Computed values

Crystal; Space group; Case; Theory; Remark; E_vac − E_F [eV]; measured
CrB-type niobium monoboride; -; (001) face, 4.7 Å thick film; PBEsol; -; 3.75; NbB (Cmcm): work function 3.61 eV (298 K)
rhombohedral B₂CTe; R3m; atomically thin sheet, 3-layer; r²SCAN+rVV10+SOC; doubtful; 4.16; -
WMoTe₂S₂; -; atomically thin sheet; rSCAN; -; 4.98; -
monoclinic HfTa₄C₅ (tetratantalum hafnium pentacarbide); C2/m; (100) face, 4.6 Å thick film; r2SCAN; -; 4.52; -